Crystal  Space group  System  Functional  Remark  Result  lab value
Ni_W+V_S defect complex in free-standing 2H-WS2 single layer  -  -  r²SCAN+rVV10 + SOC  such values missed their lab check  E(-1/-2) - E_VBM 2.29 eV; E_CBM - E(-1/-2) -0.58 eV; (-1/-2) charge transition level relative to the vacuum level -3.43 eV  -
wurtzite GaN  P63mc  Zn on Ga's site next to interstitial F, in its lowest form at each charge  DFT-HSE06  the pair may not be bound; not checked against measurements  E(-1/-2) - E_VBM 1.45 eV; pressure coefficient of the energy separation from the VBM up to the (-1/-2) level -5 meV/GPa; pressure dependence of the (-1/-2) level depth below E_C, d(E_C − E_T)/dP 43 meV/GPa  -
Al2SbAs  P-4m2  Ge on Al's site, an ordered alloy  DD-RSH-CAM  spin-orbit coupling matters here, and is left out; this method missed its lab check  E(+1/0) - E_VBM 1.34 eV; E_CBM - E(+1/0) 0.08 eV  -
4H-carborundum  -  substitutional Nb on the Si site, in its lowest form at each charge  DD-r²SCAN  not checked against measurements  E(0/-1) - E_VBM 2.94 eV; pressure coefficient of the energy separation from the VBM up to the (0/-1) level 9 meV/GPa; pressure dependence of the (0/-1) level depth below E_C, d(E_C − E_T)/dP -6 meV/GPa  -
wurtzite CdS  P63mc  vanadium (V, which isn't a vacancy) on Cd's site  DD-RSH-CAM  less sure for a partly filled d or f shell; this method missed its lab check  E(+1/0) - E_VBM 1.93 eV; E_CBM - E(+1/0) 0.88 eV  -
silicon carbodiimide nitride (Si2CN4)  Aea2, No. 41  substitutional Cr on the Si site  G₀W₀@r²SCAN + r²SCAN relaxation energies  less sure for a partly filled d or f shell; a charge may not be stable; the carriers may be the host's own; the host's gap may be too narrow; a doubtful quasiparticle; not converged with the cell's size; not checked against measurements  E(+2/+1) - E_VBM 0.49 eV  -
α-quartz SiO2  P3221  Al on Si's site next to interstitial H, net spin 0 μB at charge 0 and 1 μB at charge -1  HISS  one charge is never the lowest (negative U); this method missed its lab check  E(0/-1) - E_VBM 8.02 eV; E_CBM - E(0/-1) 0.96 eV  -
Pb2ZrTiO6  R3m  Al on Ti's site  r²SCAN with HSE06 band edges + a polaron self-interaction correction  a charge may not be stable; the host's gap is unsure; the carriers probably lie mostly on the host's atoms; this method missed its lab check  E(+1/0) - E_VBM 0.15 eV; E_CBM - E(+1/0) 3.73 eV  -
ordered In0.75Al0.25As  P-43m, No. 215  substitutional Nb on the Al site, an ordered alloy  r²SCAN+rVV10 with HSE06 band edges  spin-orbit coupling matters here, and is left out; less sure for a partly filled d or f shell; a charge may not be stable  E(+2/+1) - E_VBM 0.30 eV; E_CBM - E(+2/+1) 0.74 eV  -
cubic scandium sesquioxide  -  substitutional Pd on the Sc site, on the 8a site with 6 O neighbours at a mean 2.12 Å  DFT-HSE06  less sure for a partly filled d or f shell; the host's gap may be too narrow  E(-2/-3) - E_VBM 4.60 eV; E_CBM - E(-2/-3) 1.11 eV  -
ferroelectric orthorhombic hafnium(IV) oxide  -  Fe at an interstitial site  DFT-HSE06  a lower state may be missing; less sure for a partly filled d or f shell; the host's gap may be too narrow; this method missed its lab check  E(+1/0) - E_VBM 4.59 eV; E_CBM - E(+1/0) 1.50 eV; E(0/-1) - E_VBM 4.92 eV; E_CBM - E(0/-1) 1.18 eV; E(-1/-2) - E_VBM 5.49 eV; E_CBM - E(-1/-2) 0.61 eV  -
monoclinic diarsenic tritelluride  -  substitutional Ni on the As site, on the 4i site with 6 Te neighbours at a mean 2.88 Å  r²SCAN+rVV10 with HSE06 band edges  spin-orbit coupling matters here, and is left out; less sure for a partly filled d or f shell; a charge may not be stable; this method missed its lab check  E(+1/0) - E_VBM 0.31 eV; E_CBM - E(+1/0) 0.45 eV; E(0/-1) - E_VBM 0.43 eV; E_CBM - E(0/-1) 0.33 eV  -
Al4Sb3As  P-43m  Li on Al's site, an ordered alloy  G₀W₀@r²SCAN + r²SCAN+rVV10 relaxation energies  not converged with the cell's size; spin-orbit coupling matters here, and is left out; not checked against measurements  E(0/-1) - E_VBM 0.22 eV  -
cubic gallium monophosphide  -  substitutional Ni on the Ga site, in its lowest form at each charge  DFT-HSE06  the spin is unsure; not checked against measurements  E(0/-1) - E_VBM 0.35 eV; pressure coefficient of the energy separation from the VBM up to the (0/-1) level 11 meV/GPa; pressure dependence of the (0/-1) level depth below E_C, d(E_C − E_T)/dP -31 meV/GPa  GaP (F-43m): defect level above the valence band = 0.51 eV (for Ni, first acceptor, substitutional, DLTS)
cubic Y2O3  Ia-3  interstitial O, net spin 0 μB at charge 0 and 1 μB at charge -1, in a metastable form at charge 0  DFT-HSE06  one charge is never the lowest (negative U)  E(0/-1) - E_VBM 2.36 eV; E_CBM - E(0/-1) 3.30 eV  -
zinc-blende gallium monoarsenide  F-43m, No. 216  As-site vacancy next to substitutional Zn on the Ga site, net spin 0 μB at charge +2 and 1 μB at charge +1  DFT-HSE06  one charge is never the lowest (negative U)  E(+2/+1) - E_VBM 0.51 eV; E_CBM - E(+2/+1) 0.84 eV  -
diamond cubic elemental silicon  -  Ni at an interstitial site next to a substitutional In dopant, net spin 0 μB at charge +1 and 1 μB at charge 0  DD-r²SCAN  -  E(+1/0) - E_VBM 0.15 eV; E_CBM - E(+1/0) 1.00 eV  -
ordered Mg0.125Zn0.875Se  F-43m, No. 216  substitutional Ru on the Zn site, an ordered alloy, on the 4b site with 4 Se neighbours at a mean 2.47 Å  DD-RSH-CAM  less sure for a partly filled d or f shell; a charge may not be stable  E(+2/+1) - E_VBM 0.53 eV; E_CBM - E(+2/+1) 2.67 eV; E(+1/0) - E_VBM 0.65 eV; E_CBM - E(+1/0) 2.55 eV  -
GaAlSb2  P-4m2  Sn on Sb's site, an ordered alloy  DFT-HSE06  spin-orbit coupling matters here, and is left out; may be too deep; not checked against measurements  E(0/-1) - E_VBM 0.11 eV; E_CBM - E(0/-1) 0.99 eV  -
dysprosium sesquioxide (Dy2O3)  Ia-3, No. 206  substitutional Fe on the Dy site, on the 8a site with 6 O neighbours at a mean 2.28 Å  DD-RSH-CAM  less sure for a partly filled d or f shell; the host's gap may be too wide; this method missed its lab check  E(+1/0) - E_VBM 1.55 eV; E_CBM - E(+1/0) 5.18 eV; E(0/-1) - E_VBM 4.80 eV; E_CBM - E(0/-1) 1.93 eV  -
Y on Mo's site in free-standing monolayer 2H-MoSe2  -  -  dielectric-dependent range-separated hybrid r²SCAN  a charge is only barely stable; such values missed their lab check  E(+1/0) - E_VBM 0.15 eV; E_CBM - E(+1/0) 2.29 eV; (+1/0) charge transition level relative to the vacuum level -5.84 eV  -
self-trapped holes (a peroxide at charge +2) in amorphous In-Ga-Zn oxide (In:Ga:Zn = 2:3:1)  -  mean over sites at the top of the valence band  DFT-HSE06  a learned potential made the glass; not checked against measurements, and a related check on crystals missed  E(+2/0) - E_VBM 0.98 eV  -
ordered In0.25Al0.75P  P-43m, No. 215  substitutional Sn on the Al site, an ordered alloy  DD-RSH-CAM  this method missed its lab check  E(+1/0) - E_VBM 2.36 eV; E_CBM - E(+1/0) 0.19 eV  -
carbon (C)  Fd-3m, No. 227  B–vacancy pair, net spin 1 μB at charge 0 and 2 μB at charge -1  DFT-HSE06  -  E(0/-1) - E_VBM 1.84 eV; E_CBM - E(0/-1) 3.45 eV  -